First-principles data

Formula, Space group, Case, Theory, Result
AgBeAuGeTe4, I-4, -, HSE06+D3, formation energy -0.13 eV per atom
Be2SiO4, I-42d, temperature: 300, "Boltzmann equation in PET-MAD, on a structure that the potential relaxed and DFT didn't", "relative coherence contribution to the lattice thermal conductivity at room temperature (BTE, machine-learned potential) 0.91 %; Γ_4ph/Γ_total of heat-carrying modes (300 K, BTE, ML potential) 1.8 %; MLIP-BTE mean free path Λ_50 at 50% thermal conductivity accumulation at room temperature 128.2 nm; lattice thermal conductivity κ_a at room temperature (Boltzmann transport, ML potential) 89.90 W/(m·K); κ_ph,b (300 K, MLIP + BTE) 89.90 W/(m·K); phonon thermal conductivity along the c axis at room temperature from the BTE with an ML potential 88.75 W/(m·K)"
Ga6ON5, P3m1, -, DFT-PBEsol, density ρ 5.97 g cm⁻³; ΔE vs. competing phases 120 meV/atom; N(E_F) 0.16 per eV per atom
Ni3GaB, Pm-3m, -, DFT-r2SCAN, density ρ 7.89 g cm⁻³; ΔE vs. competing phases 164 meV/atom; cohesion energy 4.78 eV per atom; N(E_F) 0.48 per eV per atom
La5NdAl6O18, P321, "temperature: 300, grain: 20", DFT-HSE06, "largest principal value of the lattice thermal conductivity tensor at room temperature (HSE06, phonon BTE) 8.96 W/(m·K); direction-averaged LTC in the isotopically pure limit at room temperature (phonon BTE at the HSE06 level) 7.52 W/(m·K); 4ph share of the total scattering rate of heat-carrying phonons at room temperature (HSE06 phonon BTE) 7.6 %; MFP below which phonons contribute 50% of κ_lat at room temperature (HSE06, BTE) 3.8 nm; phonon thermal conductivity along a at room temperature from the BTE with HSE06 force constants 6.60 W/(m·K); κ_lat along the b axis at room temperature from the phonon Boltzmann equation in HSE06 6.60 W/(m·K)"
Sb4Te3, R-3m, -, "r2SCAN, intrinsic part, bands filled at 300 K", spin Hall conductivity (r2SCAN) 701 ħ/e S/cm; r2SCAN spin Hall conductivity with spin polarization parallel to the spin current 109 ħ/e S/cm
Ba2SrAu2Al2O5, I2_12_12_1, element: Au, "r2SCAN, harmonic", "minimum optical phonon frequency at q = 0 (r2SCAN, imaginary given as negative) 32 1/cm; max. phonon frequency at q = 0 (r2SCAN, without NAC) 833 1/cm; lowest wavenumber of the cell-doubling phonons calculated with r2SCAN (negative if imaginary) 14 1/cm; softest unstable phonon frequency calculated with the r2SCAN functional (negative, or 0 if there is none) 0 1/cm; highest r2SCAN phonon frequency 844 1/cm; r2SCAN phonon frequency averaged over all modes 286 1/cm"
B3 MgTe, -, "temperature: 600, bands: hse06, carriers: electrons, doping: 19", "AMSET without the carriers' screening of phonons (r2SCAN's bands fitted to HSE06's, with spin-orbit coupling)", "n-type carrier mobility at 600 K computed with AMSET 82 cm²/Vs; electron mobility μ_e at 600 K along the second-highest-mobility axis (AMSET) 82 cm²/Vs; POP share of the total electron scattering rate at 600 K (pure crystal) 96 %; intrinsic electron–polar-phonon scattering rate at 600 K 100.6 per ps; μ_e (n = 10¹⁹ cm⁻³, 600 K, AMSET) 59 cm²/Vs; n-type electrical conductivity from AMSET at a carrier density of 10¹⁹ cm⁻³ and T = 600 K 95 S/cm"